barite-type TlO4Cl (1 0 0), film 9.3 angstroms in thickness / r²SCAN / surface energy γ 0.17 J/m²
Sc2HfIn (1 1 0) [P4/mmm], film 6.9 angstroms in thickness / HSE03+SOC / work function Φ 3.78 eV
NbMoSi [Pnma] / WC / mean density of states in a window of roughly ±0.4 eV centred on EF 0.686 states/eV per atom
Al7As5Sb2 [Imm2] / vdW-DF (remark: doubtful: it includes the strain energy of another functional's geometry) / E_f -0.50 eV/atom
HfTiZr8In2 [C2/m] / PBEsol / longitudinal wave velocity of the polycrystalline aggregate 4.457 km/s / vt (polycrystal) 2.194 km/s / Debye temperature (elastic) 264.3 K
Pt4Pd4Zn (1 1 0) [I4/mmm], film 17.4 angstroms in thickness / r²SCAN / mean density of states in a window of roughly ±0.2 eV centred on EF 1.138 states/eV per atom
Zr2Pt12CuAg [I4/mmm] / PBEsol / E_f -0.57 eV/atom
Ru2CuO6 [P42/mnm] / r2SCAN+D3(BJ) / mean density of states in a window of roughly ±0.4 eV centred on EF 0.567 states/eV per atom
CsLiCl2 [P4/nmm] / r²SCAN / E_f -2.17 eV/atom
Y2CuSe [R-3m], neutral V_Cu defect, 28 atoms per supercell, pure elements as reference / r2SCAN+SOC / defect formation enthalpy ΔHf 0.43 eV
YMg15C16N32 [R-3m] / OFR2 / calculated largest gap near EF 3.579 eV / calculated ε(lowest unoccupied) − ε(highest occupied) 0.000 eV
BiSbTe2Se, neutral Se-on-Sb antisite (next to 1 Se and 5 Te) in a sheet, 20-atom cell, from the pure elements / PBEsol / defect formation enthalpy ΔHf 1.12 eV
Sr2SbBr, (001) film, about 10 Å thick ({100} on the underlying cubic axes), with P for the outermost Sb / WC / ionisation energy 3.43 eV
BaAgCrTe3 (0 0 1) [P21/m], film 9.5 angstroms in thickness / PBEsol / surface energy γ 0.41 J/m²
RuCo6 [R-3m] / optB86b-vdW / mean density of states in a window of roughly ±0.4 eV centred on EF 1.310 states/eV per atom / near-EF spin polarization -40.50 % / largest on-site spin moment 1.626 μ_B
HfTi4N [P-1], neutral Hf_Ti defect (14-fold site), 36-atom supercell / PBEsol / mean density of states in a window of roughly ±0.4 eV centred on EF 0.927 states/eV per atom